First-principles data

We ran DFT (PBEsol) on the (10-10) facet of fully lithiated graphite (LiC6) (t_film = 3.7 Å) and found that its specific surface energy is 3.85 J/m². We ran DFT (PBEsol) on Ti5AlPb2(1 0 0) surface (I4/mcm) (t_film = 10.6 Å) and found that its specific surface energy is 1.63 J/m². We ran DFT (PBEsol) on Ti5VRh6(0 0 1) surface (Immm) (t_film = 12.1 Å) and found that its specific surface energy is 2.42 J/m². We ran WC on Nb5Ru3(1 1 0) surface (P4/mmm) (t_film = 4.5 Å) (remark: doubtful: it includes the strain energy of another functional's geometry) and found that its specific surface energy is 2.45 J/m². When TiTaMo2(0 0 1) surface (Cmcm) (t_film = 4.5 Å) is calculated with HSE12 (remark: doubtful: it includes the strain energy of another functional's geometry), the specific surface energy is 2.77 J/m². We ran MACE-MPA-0 (machine-learned potential) on FePt2(0 0 1) surface (I4/mmm) (t_film = 17.0 Å) and found that its specific surface energy is 1.51 J/m². When HfTaSi2C4(11-20) surface (P3m1) (t_film = 8.1 Å) is calculated with DFT (PBEsol), the specific surface energy is 1.81 J/m². When Pb4SnSTe4(0 1 0) surface (Cm) (t_film = 4.6 Å) is calculated with PET-OMAD-S (machine-learned potential), the specific surface energy is 0.23 J/m². When Ag2B2SSe3(1 0 0) surface (C2) (t_film = 13.5 Å) is calculated with PBEsol+D3(BJ) (remark: doubtful: it includes the strain energy of another functional's geometry), the specific surface energy is 0.91 J/m². We ran HSE06 hybrid DFT on the (010) surface of V3Cu (Cmmm) (5.8 Å film) (remark: doubtful: it includes the strain energy of another functional's geometry) and found that its specific surface energy is 2.47 J/m². We ran HSE06 hybrid DFT on K2CdGeO4(1 0 0) surface (I-4) (t_film = 11.8 Å) and found that its specific surface energy is 0.46 J/m². We ran HSE06 hybrid DFT on CaPtGe(1 0 0) surface (Imm2) (t_film = 4.3 Å) (remark: doubtful: it includes the strain energy of another functional's geometry) and found that its specific surface energy is 0.99 J/m². When dicalcium plumbide(1 0 0) surface (Pnma) (t_film = 14.7 Å) is calculated with PET-OMat-S+D3(BJ) (machine-learned potential), the specific surface energy is 0.77 J/m². When SrCd2(1 1 0) surface (Imma) (t_film = 4.3 Å) is calculated with MACE-MPA-0 (machine-learned potential), the specific surface energy is 0.58 J/m². We ran PET-OMat-S (machine-learned potential) on Sc2TiZn6(10-10) surface (P6/mmm) (t_film = 19.2 Å) and found that its specific surface energy is 1.34 J/m². We ran HSE12 on the (0001) surface of Ru4Rh3 (P63/m) (6.4 Å film) (remark: doubtful: it includes the strain energy of another functional's geometry) and found that its specific surface energy is 2.78 J/m².